compound & system & functional & remark & ground-state Bader charge of O [e] \\
\hline
low-cristobalite SiO2 (101) facet terminated by single silanols at 4.9/nm² & surface O atom (bonded to H and Si, and to Hf of the adsorbate; 0.1 Å below the adsorbate-free surface's top heavy atom) beside the adsorbed product of the step O-Hf(NEtMe)3* + H → O-Hf(NEtMe)2* + HNEtMe (earlier: Hf(NEtMe)4 binds at O-H and loses NEtMe as HNEtMe), adsorbate coverage of 0.61 per nm² & r²SCAN on r²SCAN+rVV10 geometries & the product may have lower forms & -1.50 \\